## SnO, C migration by the interstitial mechanism, tetragonal, charge -2
DFT-r2SCAN results
remark: In r2SCAN a form with the displaced host atom further from the guest, or the host further rearranged, lies up to 0.8 eV below the lowest compact form; this method missed its lab check
(0 0 1) in-plane migration barrier: 1.30 eV

## BN (space group F-43m), interstitial Be (Be_i) diffusion, zinc-blende, q = +2
DFT-HSE06 results
3D migration energy barrier Em: 1.94 eV

## InP, interstitial S (S_i) diffusion, zinc-blende, q = 0
DFT-r2SCAN results
energy barrier for migration in three dimensions: 0.91 eV

## O2Si, interstitial He (He_i) diffusion, α-quartz, q = 0
CCSD(T) embedded in RPA+ results
remark: this method missed its lab check
barrier height for migration in the [0 0 1] direction: 0.27 eV

## F3Y (space group Pnma), interstitial Hf (Hf_i) diffusion, orthorhombic, q = +4
DFT-HSE06 results
remark: The lowest form's or the saddle's largest moves, in the smaller cell and then in HSE06, add up to over 0.8 Å, so HSE06's value is less sure
ΔEm ([0 1 0] direction): 1.58 eV

## cubic La2O3 (space group Ia-3), O migration by the vacancy mechanism, charge: -2, path: the easiest
r2SCAN on a learned potential's paths results
Em: 0.76 eV

## SiC, Cl migration by the interstitial mechanism, 3C, charge -1
DFT-r2SCAN results
remark: At the lowest form or the saddle a carrier is only weakly bound, and spreads over much of the supercell; this method missed its lab check
energy barrier for migration in three dimensions: 1.43 eV

## GeO2, vacancy-assisted diffusion of substitutional N on O sites, rutile, q = +1
DFT-r2SCAN results
remark: this method missed its lab check
energy barrier for migration in three dimensions: 2.54 eV

## BeO, vacancy-assisted diffusion of substitutional In on Be sites, wurtzite, q = -1
DFT-r2SCAN results
remark: this method missed its lab check
(0 0 1) in-plane migration barrier: 2.14 eV

## HfO4Si (space group I41/amd), interstitial Mo (Mo_i) diffusion, zircon-type, q = +2, unpaired electrons: 2
DFT-HSE06 results
ΔEm ([0 0 1] direction): 1.13 eV

## wurtzite ZnSe (space group P63mc), Zn migration by the vacancy mechanism, charge: 2, path: the easiest
r2SCAN on a learned potential's paths results
Em: 1.26 eV

## Ba6CuNi (space group P-31c), interstitial Ba (Ba_i) diffusion, path: the easiest
r2SCAN on a learned potential's paths results
Em: 0.06 eV

## LaAlO3 (space group R-3c), H migration by the interstitial mechanism, rhombohedral, charge +1
DFT-r2SCAN results
3D migration energy barrier Em: 0.21 eV

## Al5O12Y3 (space group Ia-3d), vacancy-assisted diffusion of substitutional Cl on O sites, garnet, q = +1
DFT-r2SCAN results
remark: At the highest saddle the closed shell isn't the lowest electronic state
3D migration energy barrier Em: 3.74 eV
highest solute-jump saddle-point energy Esp: 3.16 eV

## GeSi, interstitial Zn (Zn_i) diffusion, ordered zinc-blende, q = +2
DFT-r2SCAN results
energy barrier for migration in three dimensions: 0.33 eV

## As2GaIn, interstitial O (O_i) diffusion, ordered zinc-blende, q = 0
DFT-HSE06 results
(0 0 1) in-plane migration barrier: 1.67 eV